SrPd2InSn [P4/nmm], (100) surface, 9.3 Å film
functional: PBEsol
work function: 3.83 eV

monoclinic Ca₅ZnO₆ [C2/m, #12]
functional: HSE06
calculated band gap: 5.13 eV